First-principles data

Crystal  Case  Functional  Remark  Result
shorted SrRuO$_3$(001)/BaTiO$_3$(001)/SrRuO$_3$(001) MFM stack (tetragonal P4mm ferroelectric, SrO electrode termination)  17 cation planes thick, ending in TiO2, cubic perovskite SrRuO3 strained to fit the film, abrupt single-domain model, with Zr in place of all the outermost cations at its top interface  spin-polarized r2SCAN+rVV10 on geometries relaxed without spin  not checked against measurements  excess energy of the P↑ state over the P↓ state 0.03 J m-2
bond scission in a free BCl$_3$(AsH$_3$) molecule to form BCl$_3$ and AsH$_3$  -  ωB97M-V//ωB97X-D3(BJ)  not checked against measurements  dissociation energy at 0 K -0.09 eV
polar o-phase (Pca21) Hf$_{0.5}$Zr$_{0.5}$O$_2$ (011) film with 8 layers of metal ions and vacuum on both sides  polar axis c, Hf and Zr in alternate planes, at +3% biaxial strain, bare, faces named by its polarization as cut  PBEsol on r2SCAN+rVV10 geometries  not checked against measurements; the film left that phase as it relaxed, and what it became depends on the search  (E$_{slab}$ − N·E$_{bulk}$)/(2A), with E$_{bulk}$ at the same strain as the slab 1.282 J m-2; energy relative to the unstrained bulk monoclinic (P21/c) phase 519.8 meV per cation; vacuum level (VL) offset of the +P face with respect to the −P face 0.00 eV
Si(100)-(2×1), with one OH and one H on each dimer, and every OH on the same side of the row  surface O atom (bonded to Si, and to Si of the adsorbate; level with the adsorbate-free surface's top heavy atom) beside the adsorbed product of the step O-H* + SiMe3(NMe2) → O-SiMe3* + HNMe2, coverage 0.85 per nm²  PBEsol ΔSCF on r2SCAN+rVV10 geometries  its lab check passed, but had no case like this; the product may have lower forms  binding energy E$_b$ of the oxygen 1s level with respect to the vacuum level of the surface without adsorbates (calibrated to one measured line) 535.77 eV
Ni substituting for Ru at the Σ3 (112)[1-10] symmetric tilt grain boundary in CsCl-type RuAl  2.29 solute atoms per nm²  r2SCAN + Landauer transport  this method missed its lab check on pure metals' clean boundaries; the solute hardly binds there; the solute's site lies off the boundary plane; may not be converged  solute-induced increase in specific grain boundary resistance 0.198 fΩ m²; ASR (area-specific resistance) 0.853 fΩ m²; average electron reflection coefficient 53.8 %; specific Landauer conductance (per unit area) 0.6311 ×10¹⁵ S/m²
rhombohedral Sb$_2$Te$_3$  Ge$_{Sb}$ defect  r2SCAN+rVV10  -  germanium Bader net charge at a total defect charge of -1 0.42 e
isolated system of one neutral mercury atom and one neutral bismuth atom  Φ = V/V$_C$, with V$_C$ the bare-nucleus Coulomb repulsion, lowest electronic state found  scalar-relativistic r2SCAN  not checked against measurements; lacks spin-orbit coupling, which matters here  screening function φ(2 Å) 0.000127; screening function φ(2.2 Å) 5.93e-05; screening function φ(2.4 Å) 2.76e-05; screening function φ(2.6 Å) 8.39e-06; screening function φ(2.8 Å) -4.2e-07; screening function φ(3 Å) -3.93e-06
bare CoSi2(111), ending in a Si-Co-Si trilayer  Si atom (in Cl5Si2; bonded to 3 Cl and Si) of reacted Si2Cl6 (split into Cl5Si2 (on Co) and Cl (on Co and Si)), coverage 0.91 per nm²  r2SCAN ΔSCF on r2SCAN+rVV10 geometries  its lab check passed, but had no case like this; other products may be lower  Si 2p3/2 BE (vs. E$_F$, one-point calibration to experiment) 101.66 eV; Si 2p3/2 CLS relative to the substrate component 2.27 eV; Si 2p3/2 core-level shift excluding final-state screening, relative to the same line of the substrate 1.14 eV; screening component of the substrate-referenced silicon 2p3/2 binding-energy shift 1.13 eV